Calculated properties

MoO$_{2}$F$_{2}$* + B* → MoO$_{2}$F* + BF* on Mo(110) by r2SCAN+rVV10//rev-vdW-DF2 (remark: this method puts whole depositions too far uphill) => reaction energy with each species adsorbed separately -0.55 eV
surface reaction HF_ads + O_ads → OH_ads + F_ads on Co(0001) by optB88-vdW//rev-vdW-DF2 (remark: not checked against measurements) => reaction energy with each species adsorbed separately -0.62 eV
a-Si$_{3}$N$_{4}$ surface bearing 4.3 NH$_{2}$ groups and 4.3 NH groups per nm², reaction OctSH → C8H17S* + H* (by S-H scission, opening one of the surface's Si-N bonds; OctSH = 1-octanethiol), 2.33 nm² cell by optB88-vdW//r2SCAN+rVV10 (remark: not checked against measurements; its edge-sharing tetrahedra may be unusually reactive; one patch of a glass that a learned potential made; the slab has a lower form) => reaction energy from the separated reactants to the adsorbed products -0.85 eV
reaction Rh(EtCp)(cod)* + O* → Rh(cyclo[CH2CH2CHCHCH2CHCHCH])(EtCp)* + OH* on Rh(111), cod: 1,5-cyclooctadiene by r2SCAN+rVV10//rev-vdW-DF2 (remark: this method puts whole depositions too far uphill; the slab's lower magnetic state isn't used) => reaction energy with each species adsorbed separately -1.84 eV
elementary step SiClF$_{2}$* → SiClF* + F* on Si-terminated MoSi$_{2}$(10-11) (hexagonal phase) by rev-vdW-DF2 (remark: not checked against measurements) => reaction energy with each species adsorbed separately -0.14 eV
hydroxylated anatase TiO$_{2}$(001) (4.7 terminal OH nm⁻²), reaction O-H* + Hf(NMe2)4 → O-Hf(NMe2)3* + HNMe2 (first ligand exchange), 1.28 nm² cell by rev-vdW-DF2//r2SCAN+rVV10 (remark: not checked against measurements; charge probably enters the slab's conduction band, so it's sensitive to the k-mesh and method) => reaction energy for the lowest-energy site found, between separated reactants and separated products -1.61 eV
elementary step cyclo[CH(SiCl$_{3}$)CHCHCHCH]_ads → Cp_ads + SiCl$_{3}$_ads at the cobalt/silicon-terminated CoSi(100) surface by r2SCAN+rVV10//rev-vdW-DF2 (remark: not checked against measurements; the slab's lower magnetic state isn't used) => reaction energy with each species adsorbed separately -0.89 eV
reaction Ir(cod)* → Ir* + cod* on Si-terminated IrSi(011) (axes b < a < c), cod: 1,5-cyclooctadiene by r2SCAN+rVV10//rev-vdW-DF2 (remark: this method puts whole depositions too far uphill) => reaction energy with each species adsorbed separately 1.38 eV